Calculated properties

[PBEsol ΔSCF on r2SCAN+rVV10 geometries] clean amorphous InGaZnO4 surface, Cl atom (in Cl5Si2; bonded to Si; one of 4 alike) of reacted Si2Cl6 (split into Cl5Si2 (on O and Zn) and Cl (on Ga)), coverage 0.86 per nm² (remark: not checked against measurements; one small patch, and a learned potential made the glass; other products may be lower): core-level Cl 2p3/2 binding-energy shift (relative to Cl bonded to Si in gaseous Si2Cl6) = -0.87 eV
[HSE06-D3(BJ)//r2SCAN+rVV10] dried amorphous SiO2, with strained, exposed Si and 1.4 free OH per nm², reaction MoOCl4 → MoOCl3* + Cl*, 1.45 nm² cell (remark: not checked against measurements; one patch of a glass that a learned potential made; the slab has a lower form): reaction energy (from the separated reactants to the adsorbed products) = -3.27 eV